Simulation summary

- CoNi5 (Cmmm): SevenNet-0 (machine-learned potential) formation energy 0.03 eV per atom
- LaOAt (P4/nmm, No. 129), ultrathin sheet, 1-layer slab: HSE06+D3 cleavage energy 0.19 J/m²
- Ni$_{2}$SnTe$_{2}$ (P6$_{3}$/mmc, No. 194): rev-vdW-DF2 formation energy -0.29 eV per atom
- Mo3SnS6Se2 (P3m1), neutral S vacancy (site 6 of 6), 36-atom cell: r2SCAN meta-GGA density of states within about 0.4 eV of the Fermi level 0.116 states/eV per atom